Computed values

* F occupying the oxygen site in amorphous 4:1:1 In-Ga-Zn oxide, at an O site originally bonded to In at 2.11 Å, In at 2.11 Å, In at 2.11 Å, Fermi level at the conduction band minimum, against ½F2 and ½O2: DFT-r2SCAN (remark: a learned potential made the glass; not checked against measurements; one site in one model; may include the glass's own relaxation; in a larger cell the conduction band may take its electrons) E_form, charge state -1 0.79 eV
* aqueous cleavage of the Si-N bond of Si(NH2)2(OH)-NHSiH3 (a cluster model of silicon nitride) by H2O2 (keeping its O-O bond), 3 further explicit waters, etchant at 1 mol/L, associative path: r²SCAN-D4/SMD//B3LYP-D4 (remark: this method missed its lab check) ΔG of the reactant complex vs. separated reactants (25 °C) 2.0 kJ/mol, activation free energy from the separated reactants to the first transition state (Si–O bond formation) at 25 °C 52.8 kJ/mol, relative free energy ΔG of the adduct IM1 at 25 °C (separated reactants taken as zero) -15.0 kJ/mol, G(INT2, adduct) − G(separated reactants) at 25 °C 9.2 kJ/mol, Gibbs free energy of TS3 (H transfer) relative to the separated reactants at 25 °C 21.5 kJ/mol, Gibbs free energy of the third intermediate (adduct) relative to the separated reactants at 25 °C 11.9 kJ/mol
* the gas-phase ligand exchange InCp + Al(CH3)3 → In(CH3) + Al(CH3)2Cp: ωB97X-D3(BJ) R_In–C (reacting bond in reactant 1) 2.59 Å, MBO(In–C) for the reacting bond in the first reactant 1.35, Hirshfeld charge of In in the first reactant 0.23 e, separation between the Al and C atoms of the second reactant's reacting bond 1.96 Å, Mayer bond index for the Al-C bond that reacts in the second reactant 1.05, Hirshfeld charge of the aluminum atom in the second reactant 0.59 e
* a-SiO2 with 4.1 surface OH sites per nm², band of the antisymmetric Si-Cl stretch of Cl bonded to Si (mixed with the skeletal bend at Si bonded to three Cl and O; the lower in wavenumber of 2 such; one mode per cell) at the reacting site after the step O-H* + SiCl4 → O-SiCl3* + HCl, 1.5 nm² cell: DFT-PBEsol (remark: such values missed their lab check in r2SCAN+rVV10; one small patch, and a learned potential made the glass; the product may have lower forms) vibrational frequency in the harmonic approximation 582 cm^-1
* gas-phase oxidative addition Ru(cymene) + HI → RuH(cymene)I, cymene: p-cymene: r²SCAN-D4//ωB97X-D3(BJ) (ωB97X-V for some structures) (remark: the same calculation in ωB97M-V missed its lab check on transition metals' reaction enthalpies) ΔH of reaction at 298 K -303.4 kJ/mol
* IGZO (P2/m), S_O center, Ga and Zn ordered in rows, charge +3, spin 1/2, on the O site with 3 In and 1 Zn at a mean 2.12 Å, about C1 symmetry, nucleus: S with 1 O at 1.63 Å, 1 Zn at 2.37 Å and 1 In at 2.49 Å, part of the defect and with the most spin: DFT-HSE06 (remark: this charge is never the stable one; the isotropic part lacks core polarization) smallest-magnitude principal component of A(³³S) 21.0 MHz, sulfur-33 hyperfine interaction principal value of second-largest magnitude 24.2 MHz, sulfur-33 hyperfine interaction principal value of greatest magnitude 187 MHz
* anatase titania (I41/amd), K_i center, in the growth that favours it most, with chemical potentials relative to the elements of -1.66 eV for K: r²SCAN with HSE06 band edges (remark: a lower state may be missing; not checked against measurements) defect formation energy of the +1 charge state for EF at the valence band edge 1.09 eV, formation energy for EF in the middle of the band gap 2.91 eV
* Ru(cyclo-C(CHCH3)CHCHCHCHCH)(CH2CHCHCH2)* → Ru(CH2CHCHCH2)* + cyclo-C(CHCH3)CHCHCHCHCH* on Ru(10-11): rev-vdW-DF2 (remark: this method missed its lab check; a bond is so stretched that an adsorbate may be little more than its pieces; no saddle, and the path may rise further) activation energy along the proposed path, from the adsorbed reactant 0.14 eV
* interstitial H in a stack of orthorhombic Hf0.5Zr0.5O2 between W(001) electrodes with 6.0 more O per nm², in the electrode's outer plane at interface 1, 7.5×10¹³ per cm²: LAK (remark: one site in one model; only its sign was checked against measurements) electron barrier shift (positive for an increase in effective work function) 0.01 eV
* bare monoclinic-phase HfO2 (-111) substrate, surface Hf atom (bonded to 6 O, and to O of the adsorbate; 1.3 Å below the adsorbate-free surface's top heavy atom; one of 2 alike) beside intact adsorbed HCOOH, coverage 0.76 per nm²: r²SCAN+rVV10 (remark: at best metastable, as a reacted form is lower) d_min(Hf–O) 2.10 Å, longest Hf–O bond length 2.26 Å, surface–adsorbate Hf–O bond length 2.11 Å
* gaseous AlEt, name: ethylaluminium: ωB97X-D3(BJ) center-to-ligand Al-C separation 1.991 Å
* bare (100) surface of TiN, ordered monolayer of the phosphonic acid C2H7O3P (R-PO(OH)2 → RPO3H* + ½ H2, R = ethyl), 4.48 molecules per nm², 2 per cell: r²SCAN+rVV10 on rev-vdW-DF2 geometries (remark: this kind of calculation missed its lab check; such changes were mostly too negative) change in work function after coating (Δφ) 0.55 eV
* solid Rh(C5Me5)(cod), molecular crystal, space group P21/c, 4 formula units per primitive cell, hypothetical packing copied from the Co analogue: r²SCAN-D4//rev-vdW-DF2 (remark: the same calculation in rev-vdW-DF2 missed its lab check on differences between like compounds) electronic sublimation energy (no vibrational corrections) 101.9 kJ/mol, Δ_subH at 298 K 96.9 kJ/mol, static sublimation energy (D4 dispersion term only) 71.5 kJ/mol
* SiF4 + Al(CH3)2Cl → SiClF3 + Al(CH3)2F (gas-phase ligand exchange): ωB97X-D3(BJ) relative entropy ΔS of the singlet TS in step 1 of 2 at 298 K and 1 bar (separated reactants as zero) -173.2 J/(mol K), zero-point correction to the barrier measured from the separated reactants for step 1 of 2 on the singlet pathway 3.9 kJ/mol
* gaseous methoxytrimethylsilane (SiMe3(OMe)), C atom (bonded to 3 H and Si; one of 3 alike), isolated molecule: RPBE ΔSCF on r²SCAN+rVV10 geometries binding energy Eb of the carbon 1s level with respect to the vacuum level on a scale anchored to one measured peak 289.80 eV, C 1s core-level shift with respect to C bound to 4 H atoms in gaseous CH4 -1.04 eV
* the gas-phase dissociative ionization e⁻ + IrCp(CO)(OH2) → IrCp(OH2) + CO⁺ + 2 e⁻: ωB97M-V//ωB97X-D3(BJ) (remark: not checked against measurements; a ground state's spin is unsure) thermochemical threshold Eth(0 K) 16.91 eV